crystal	symmetry	case	functional	remark	result
tetragonal Ti4AgZn	P4/mmm, #123	-	r²SCAN+SOC	-	density of states within about 0.2 eV of the Fermi level 0.644 states/eV per atom
(11-20)-oriented rhombohedral LaIrAl2 surface	R3m, #160	4.4 Å thick film	PBEsol	-	density of states within about 0.2 eV of the Fermi level 0.761 states/eV per atom
(101)-oriented tetragonal Zr4CuGa surface	P4/mcc, #124	8.1 Å thick film	r²SCAN+rVV10	-	density of states within about 0.2 eV of the Fermi level 1.003 states/eV per atom
(11-20)-oriented trigonal HfZrC surface	P3m1, #156	8.2 Å thick film	HSE06	-	density of states within about 0.2 eV of the Fermi level 0.588 states/eV per atom
Sc3SiSe2	C2/c	(010) surface, 11.4 Å film	r²SCAN+SOC	-	density of states within about 0.2 eV of the Fermi level 0.540 states/eV per atom
(001)-oriented tetragonal Sc2Ti2Sn2N surface	I4/mmm, #139	22.1 Å thick film	WC	-	density of states within about 0.2 eV of the Fermi level 0.723 states/eV per atom
(100)-oriented tetragonal CaNiGe surface	P4/nmm, #129	12.4 Å thick film	HISS	-	density of states within about 0.2 eV of the Fermi level 0.444 states/eV per atom
TiIrCuAl	F-43m	(110) surface, 6.4 Å film	r2SCAN	-	density of states within about 0.2 eV of the Fermi level 0.711 states/eV per atom
Ta2Al	-	slab cut parallel to the (101) plane, film thickness ~10 Å	r2SCAN	-	density of states within about 0.2 eV of the Fermi level 0.784 states/eV per atom
(100)-oriented tetragonal HfTaSi surface	P4/nmm, #129	9.5 Å thick film	HISS	-	density of states within about 0.2 eV of the Fermi level 0.613 states/eV per atom
YFe4Ge2	-	slab cut parallel to the (100) plane, t ≈ 7 Å, outermost Ge atoms replaced with Pb	PBEsol	-	density of states within about 0.2 eV of the Fermi level 0.930 states/eV per atom; spin polarisation near the Fermi level -13.46 %; largest spin moment on one atom 1.961 μB
TiTaCo2	P4/mmm	(110) surface, 8.0 Å film	HSEsol	-	density of states within about 0.2 eV of the Fermi level 0.492 states/eV per atom
(001)-oriented tetragonal NiCu8 surface	I4/mmm, #139	7.1 Å thick film	r2SCAN	doubtful	density of states within about 0.2 eV of the Fermi level 0.359 states/eV per atom
(010)-oriented monoclinic SrZn2Sn2 surface	P2_1/m, #11	9.0 Å thick film	HSE06	-	density of states within about 0.2 eV of the Fermi level 0.242 states/eV per atom
rhombohedral Ba2CaAu	R3m, #160	-	HSE06	-	density of states within about 0.2 eV of the Fermi level 1.050 states/eV per atom; mean Fermi velocity 2.595 10⁵ m/s
(110)-oriented inverse Heusler Fe2CoSi surface	F-43m, #216	5.9 Å thick film	BEEF-vdW	-	density of states within about 0.2 eV of the Fermi level 0.797 states/eV per atom; spin polarisation near the Fermi level -28.48 %; largest spin moment on one atom 2.692 μB
PdIn	C2/m	(100) surface, 17.7 Å film	r2SCAN	-	density of states within about 0.2 eV of the Fermi level 0.432 states/eV per atom
Mg2Pd2Ga3	C2/m	-	PBEsol	-	density of states within about 0.2 eV of the Fermi level 0.267 states/eV per atom; shear modulus (Hill average) 44.83 GPa; Young's modulus (Hill average) 115.8 GPa; Poisson's ratio (Hill average) 0.292; longitudinal speed of sound in a polycrystal 4.791 km/s; transverse speed of sound in a polycrystal 2.598 km/s
LaNi2GeN	Cmcm	(100) surface, 7.3 Å film	r2SCAN	-	density of states within about 0.2 eV of the Fermi level 0.598 states/eV per atom
(001)-oriented tetragonal TiPd8 surface	I4/mmm, #139	5.8 Å thick film	r2SCAN	-	density of states within about 0.2 eV of the Fermi level 0.807 states/eV per atom
ZrTe2	R-3m	sheet, 4 layers	MS-PBEl	-	density of states within about 0.2 eV of the Fermi level 0.259 states/eV per atom
TiRh5Ga4	P4/mmm	(101) surface, 11.5 Å film	HISS	-	density of states within about 0.2 eV of the Fermi level 0.298 states/eV per atom
SrCaAu2Sn2	P-3m1	(11-20) surface, 7.2 Å film	LDA	-	density of states within about 0.2 eV of the Fermi level 0.563 states/eV per atom
(0001)-oriented hexagonal Ag3Te surface	P6_3/mmc, #194	7.1 Å thick film	PBEsol	-	density of states within about 0.2 eV of the Fermi level 0.397 states/eV per atom
Hf4ZrC2N3	C2/m	(100) surface, 18.6 Å film	HSE06	-	density of states within about 0.2 eV of the Fermi level 0.176 states/eV per atom
Fe3Co2Ni	P3m1	(11-20) surface, 3.7 Å film	PBEsol	not the ground state	density of states within about 0.2 eV of the Fermi level 1.194 states/eV per atom; spin polarisation near the Fermi level -65.09 %; largest spin moment on one atom 2.914 μB
Fe5PtPdNi3	P4mm	(110) surface, 7.3 Å film	r2SCAN	-	density of states within about 0.2 eV of the Fermi level 0.857 states/eV per atom; spin polarisation near the Fermi level -67.53 %; largest spin moment on one atom 3.309 μB
(001)-oriented orthorhombic NbVMo3 surface	Cmcm, #63	8.8 Å thick film	r2SCAN	-	density of states within about 0.2 eV of the Fermi level 0.713 states/eV per atom
Y2ScGe2	P4/mbm	-	r²SCAN+D3(BJ)	-	density of states within about 0.2 eV of the Fermi level 0.741 states/eV per atom
hexagonal CaHgSn	P6_3mc, #186	-	r2SCAN	-	density of states within about 0.2 eV of the Fermi level 0.120 states/eV per atom
Hf2CSb	R-3m	-	OFR2	-	density of states within about 0.2 eV of the Fermi level 0.500 states/eV per atom; mean Fermi velocity 5.184 10⁵ m/s
(100)-oriented tetragonal copper bismuth oxide surface	I4/mmm, #139	3.9 Å thick film	HSE06	-	density of states within about 0.2 eV of the Fermi level 0.125 states/eV per atom